Simulation summary

Crystal & Symmetry & Case & experimental value & Method & Remark & E$_{form}$ [eV atom⁻¹] \\
\hline
monoclinic InSe & C2/m & sheet, 1 layer & - & r2SCAN & doubtful: it includes the strain energy of another functional's geometry & -0.60 \\
1T-HfS$_{2}$ & P$\bar{3}$m1, no. 164 & nanosheet, 1 layer thick & - & optB88-vdW & doubtful: it includes the strain energy of another functional's geometry & -1.79 \\
Mg$_{3}$ZnS$_{4}$ & P$\bar{4}$3m, no. 215 & - & - & PBE & - & -1.26 \\
Hf$_{3}$Se$_{5}$S & P31m, no. 157 & - & - & revPBE & doubtful: it includes the strain energy of another functional's geometry & -1.30 \\
zinc blende InP & F$\bar{4}$3m, no. 216 & - & formation enthalpy -88.7 kJ/mol (298 K) & PBEsol & - & -0.20 \\
alpha-Na$_{2}$MoO$_{4}$ & - & - & formation enthalpy -368 kcal/mol, or -2.28 eV/atom (298 K) & r2SCAN & - & -2.24 \\
CoCu & C2/m, no. 12 & - & - & PBEsol & - & 0.14 \\
ordered Mg$_{0.5}$Cd$_{0.5}$Cl$_{2}$ & C2/m & freestanding sheet, 1-layer slab & - & optB86b-vdW & doubtful: it includes the strain energy of another functional's geometry & -1.60 \\